{"formula": "Ba3MgO4", "sg": "R-3c", "xc": "MACE-MPA-0 (machine-learned potential)", "B_0 [GPa]": 66}
{"formula": "Pb₆CdTe₇", "sg": "I4/mmm, tetragonal", "xc": "PET-OMAD-S (machine-learned potential)", "B_0 [GPa]": 42}
{"formula": "stannite Cu2HgGeTe4", "sg": "I-42m", "xc": "PET-OMAD-S (machine-learned potential)", "B_0 [GPa]": 51}
{"formula": "AlIn₃P₂AsSb", "sg": "P1, triclinic", "xc": "DFT (PBEsol)", "B_0 [GPa]": 61}
{"formula": "EuMn₂Bi₂", "sg": "P3̄m1, trigonal", "xc": "DFT (PBEsol)", "remark": "not the ground state", "B_0 [GPa]": 37}
{"formula": "Zn4S2SeTe", "sg": "I-42m", "xc": "Stillinger-Weber (force field)", "B_0 [GPa]": 81}
{"formula": "CuAl₃As₂Se₂", "sg": "P4̄m2, tetragonal", "xc": "MACE-MPA-0 (machine-learned potential)", "B_0 [GPa]": 70}
{"formula": "LuPdSi", "sg": "P63/mmc", "xc": "DFT (PBEsol)", "B_0 [GPa]": 122}
{"formula": "Hf₃VC₄", "sg": "Pm3̄m, cubic", "xc": "GAM", "B_0 [GPa]": 234}
{"formula": "Zn₈SeTe₇", "sg": "P3m1, trigonal", "xc": "Stillinger-Weber (force field)", "B_0 [GPa]": 56}
{"formula": "Zn₂SnSe₂S₂", "sg": "C2, monoclinic", "xc": "PET-OMat-S (machine-learned potential)", "B_0 [GPa]": 32}
{"formula": "Pb₃SnS₂Se₂", "sg": "Cmmm, orthorhombic", "xc": "PET-MAD-S 1.6 (machine-learned potential)", "B_0 [GPa]": 52}